First-principles data

crystal	theory	remark	reaction energy with each species adsorbed separately [eV]
Rh(CH2CHCH2)3* + H* → Rh(CH2CHCH2)2* + CH3CHCH2* on Si-terminated RhSi(011) (MnP-type, b < a < c)	RPBE//rev-vdW-DF2	this method puts whole depositions too far uphill	-1.66
the reaction SiI2* → SiI* + I* on Si-terminated C49-TiSi2(021) (axes a < c < b)	RPBE//rev-vdW-DF2	not checked against measurements; an adsorbate has partly split	-0.97